Computed values

Compound & Symmetry & Case & Theory & E(ε) − E(0) [meV per atom] & Applied uniaxial stress (σ > 0 for tension) [GPa] \\
\hline
Al$_4$Ga$_4$P$_7$As & P3m1 & uniaxially strained by -0.5% along [0001] & GFN1-xTB (tight binding) & 0.223 & -0.642 \\